DFT results

* B3O6Y [#60]: r²SCAN+rVV10 mass per unit volume 3.75 g/cm3, energy relative to the most stable decomposition products 4 meV/atom, energy of cohesion 7.05 eV atom⁻¹
* Sr9Cu6Hf7O20S6 [P2/m]: r²SCAN+U mass per unit volume 6.56 g/cm3, energy relative to the most stable decomposition products 69 meV/atom
* B18Ba5 [#123]: r²SCAN+rVV10 mass per unit volume 4.34 g/cm3, energy relative to the most stable decomposition products 53 meV/atom, energy of cohesion 5.83 eV atom⁻¹, D(E_F) 0.09 per eV per atom
* ErI6Na3 [#5]: r²SCAN+rVV10 mass per unit volume 4.47 g/cm3, energy relative to the most stable decomposition products 10 meV/atom
* CaLi2O4Ti [#121]: r²SCAN+U mass per unit volume 3.09 g/cm3, energy relative to the most stable decomposition products 33 meV/atom
* CuN3Si2 [#36]: DFT-r2SCAN mass per unit volume 4.52 g/cm3, energy relative to the most stable decomposition products 136 meV/atom, energy of cohesion 5.46 eV atom⁻¹
* As3Sc4Se [#187]: DFT-PBEsol mass per unit volume 5.00 g/cm3, energy relative to the most stable decomposition products 39 meV/atom, D(E_F) 0.37 per eV per atom
* Rh3SbTe2 [#194]: r²SCAN+rVV10 mass per unit volume 8.86 g/cm3, energy relative to the most stable decomposition products 216 meV/atom, energy of cohesion 4.44 eV atom⁻¹, D(E_F) 0.50 per eV per atom
* NOZr3 [#148]: DFT-r2SCAN mass per unit volume 6.99 g/cm3, energy relative to the most stable decomposition products 38 meV/atom, energy of cohesion 6.89 eV atom⁻¹, D(E_F) 0.50 per eV per atom
* Au31NiP28PbSb4Tl15 [#6]: DFT-r2SCAN mass per unit volume 9.98 g/cm3, energy relative to the most stable decomposition products 23 meV/atom, energy of cohesion 3.29 eV atom⁻¹, D(E_F) 0.25 per eV per atom
* P4PtSe8Zr8 [#166]: DFT-r2SCAN mass per unit volume 6.20 g/cm3, energy relative to the most stable decomposition products 83 meV/atom, energy of cohesion 5.50 eV atom⁻¹, D(E_F) 0.38 per eV per atom
* Ba7Nb6O21 [#166]: r²SCAN+rVV10 mass per unit volume 6.45 g/cm3, energy relative to the most stable decomposition products -2 meV/atom, energy of cohesion 6.67 eV atom⁻¹, D(E_F) 0.12 per eV per atom
* alpha-As2BaZn2: DFT-r2SCAN mass per unit volume 5.99 g/cm3, energy relative to the most stable decomposition products -113 meV/atom, energy of cohesion 2.98 eV atom⁻¹
* BiCsHf2S6 [#62]: r²SCAN+rVV10 mass per unit volume 5.71 g/cm3, energy relative to the most stable decomposition products -1 meV/atom, energy of cohesion 4.98 eV atom⁻¹
* AsS6Sc5 [#2]: DFT-r2SCAN mass per unit volume 3.19 g/cm3, energy relative to the most stable decomposition products 33 meV/atom
* PbO [Ibam]: r²SCAN+rVV10 mass per unit volume 9.61 g/cm3, energy relative to the most stable decomposition products 6 meV/atom, energy of cohesion 4.24 eV atom⁻¹ [expt.: PbO (phase not stated): density 9.3 g/cm³; PbO (red, P4/nmm): cohesive energy 3.4214 eV per atom (0 K)]
* Ga3O4F [C2/m]: rev-vdW-DF2 mass per unit volume 5.57 g/cm3, energy relative to the most stable decomposition products 25 meV/atom
* MgNb2O4 [Pm]: DFT-r2SCAN mass per unit volume 5.81 g/cm3, energy of cohesion 6.44 eV atom⁻¹
* As3Yb4 [#220]: DFT-r2SCAN mass per unit volume 9.08 g/cm3, energy relative to the most stable decomposition products -63 meV/atom, energy of cohesion 3.89 eV atom⁻¹, D(E_F) 2.10 per eV per atom [expt.: density 8.977 g/cm³ (anti-Th3P4 type, X-ray diffraction)]
* B8Hg4Sc5 [#164]: DFT-r2SCAN mass per unit volume 7.98 g/cm3, energy of cohesion 4.88 eV atom⁻¹, D(E_F) 0.351 per eV per atom
* Al5Fe2Hf2Ir3Os5Ta2Zr [#5]: DFT-r2SCAN mass per unit volume 14.45 g/cm3, energy relative to the most stable decomposition products 58 meV/atom, energy of cohesion 6.87 eV atom⁻¹
* Fe2Co3NiCuTe [R-3m]: DFT-r2SCAN mass per unit volume 7.95 g/cm3, energy relative to the most stable decomposition products 50 meV/atom, energy of cohesion 4.40 eV atom⁻¹, D(E_F) 0.52 per eV per atom
* K2GeAs2 [Ibam]: DFT-r2SCAN mass per unit volume 3.23 g/cm3, energy relative to the most stable decomposition products -30 meV/atom, energy of cohesion 2.78 eV atom⁻¹
* Al4C5Hf2 [#166]: DFT-HSE06 mass per unit volume 6.72 g/cm3, energy relative to the most stable decomposition products 27 meV/atom
* KRbSi2 [#195]: DFT-r2SCAN mass per unit volume 2.26 g/cm3, energy relative to the most stable decomposition products 4 meV/atom, energy of cohesion 2.87 eV atom⁻¹
* Cs2La4Te5 [#164]: r²SCAN+rVV10 mass per unit volume 5.23 g/cm3, energy relative to the most stable decomposition products 45 meV/atom, energy of cohesion 4.46 eV atom⁻¹
* Mg4Ta6GeC8 [P2/m]: DFT-r2SCAN mass per unit volume 8.93 g/cm3, energy relative to the most stable decomposition products 118 meV/atom, energy of cohesion 6.65 eV atom⁻¹, D(E_F) 0.22 per eV per atom
* Ag2P2Pb [#63], without spin polarization: DFT-r2SCAN mass per unit volume 7.41 g/cm3, D(E_F) 0.413 per eV per atom
* CsAuTlIn3 [Cmcm]: r²SCAN+rVV10 mass per unit volume 8.39 g/cm3, energy relative to the most stable decomposition products 99 meV/atom, energy of cohesion 2.65 eV atom⁻¹, D(E_F) 0.52 per eV per atom
* MoO6PSi [#15]: r²SCAN+U+rVV10 mass per unit volume 3.72 g/cm3, energy relative to the most stable decomposition products 71 meV/atom
* Lu3O6Sc [#148]: DFT-r2SCAN mass per unit volume 8.27 g/cm3, energy relative to the most stable decomposition products -1 meV/atom, energy of cohesion 7.27 eV atom⁻¹
* F2TeZr [#129]: DFT-r2SCAN mass per unit volume 5.82 g/cm3, energy relative to the most stable decomposition products 104 meV/atom, energy of cohesion 5.25 eV atom⁻¹